Simulation summary

crystal & symmetry & system & functional & remark & result \\
\hline
La3TiO6 & P-62m, no. 189 & - & WC & - & N(E) within ~0.2 eV of EF 0.444 states/eV per atom; spin polarization ratio near the Fermi energy 75.93 %; maximum atom-resolved spin moment 0.466 μ_B \\
Mn3Sn & P6_3/mmc, no. 194 & (0001) in-plane biaxial strain of +1.6% & r²SCAN & doubtful & N(E) within ~0.2 eV of EF 0.916 states/eV per atom; spin polarization ratio near the Fermi energy -21.49 % \\
Pb2NbTiO6 & I4mm & - & LDA & doubtful & N(E) within ~0.2 eV of EF 0.245 states/eV per atom \\
HfTa3 & P-6m2, no. 187 & - & PBE & - & N(E) within ~0.2 eV of EF 1.330 states/eV per atom; average Fermi velocity 3.657 10⁵ m/s \\
CuAl3 & P4/mmm, no. 123 & - & PBE & - & N(E) within ~0.2 eV of EF 0.298 states/eV per atom; average Fermi velocity 11.11 10⁵ m/s; Drude plasma energy ħω_p averaged over directions 9.400 eV; intraband plasma frequency ωp (E ∥ ab) 9.932 eV; c-axis unscreened plasma energy 8.233 eV; direction-averaged ρλ 7.358 10⁻¹⁶ Ω m² \\
ZrScInC & P-6m2 & - & rev-vdW-DF2 & - & N(E) within ~0.2 eV of EF 0.620 states/eV per atom \\
CaCu5-type LaNi5 & - & (11-20) in-plane biaxial strain of +1.5% & PBEsol & doubtful: the average over energy may be far from the value at the Fermi level itself, and can even change the other way & N(E) within ~0.2 eV of EF 1.059 states/eV per atom \\
NaTl-type LiIn & - & - & PBE+D3(BJ) & doubtful & N(E) within ~0.2 eV of EF 0.196 states/eV per atom \\
Hf2Zr2CN2 & R3m, no. 160 & - & PW91 & - & N(E) within ~0.2 eV of EF 0.410 states/eV per atom \\
Zr3Mo3Si2 & R32, no. 155 & (0001) in-plane biaxial strain of +2% & revTPSS & - & N(E) within ~0.2 eV of EF 1.004 states/eV per atom \\
L12 Pt3Zn & - & +1% axial strain in the [001] direction & PBEsol & - & N(E) within ~0.2 eV of EF 0.900 states/eV per atom; E_strained − E_unstrained 0.561 meV per atom; axial stress under uniaxial loading (tensile positive) 1.392 GPa \\
ordered Si0.5Ge0.5 & I-4m2, no. 119 & - & PBEsol & - & N(E) within ~0.2 eV of EF 0.362 states/eV per atom \\